DFT results

r2SCAN with a full core hole predicts that an O atom (of a hydroxyl; neighbours Ga at 1.88 Å (which has 4 O), Zn at 1.97 Å (4 O), Zn at 2.39 Å (5 O); H at 0.981 Å; 0.98 Å from the defect) at interstitial H (charge +1; as a hydroxyl; nearest metals Ga at 2.3 Å, Zn at 2.4 Å, Zn at 2.7 Å, Zn at 2.7 Å and Ga at 3.2 Å) in amorphous mixed oxide of indium, gallium and zinc in the atomic proportions 1:3:2 (remark: such values missed their lab check; a learned potential made the glass) has an O K-edge XANES onset shift (same atom, with defect minus without) of 2.15 eV and a shift in the center of gravity of the O K-edge absorption relative to the same atom without the defect of 0.78 eV.
r2SCAN with half a core hole gives an O atom (neighbours Ga at 1.86 Å (which has 4 O), In at 2.12 Å (5 O), In at 2.37 Å (6 O); 2.2 Å from the defect) at an O vacancy (charge +2; the missing O was bonded to 2 In and 1 Ga; nearest metals Ga at 1.9 Å, In at 2.2 Å, In at 2.2 Å, In at 3.4 Å and In at 3.8 Å) in amorphous mixed oxide of indium, gallium and zinc in the atomic proportions 3:1:1 (remark: such values missed their lab check; a learned potential made the glass; includes a lasting rearrangement of the glass) an O K-edge XANES onset shift (same atom, with defect minus without) of 0.33 eV and a shift in the center of gravity of the O K-edge absorption relative to the same atom without the defect of 0.19 eV.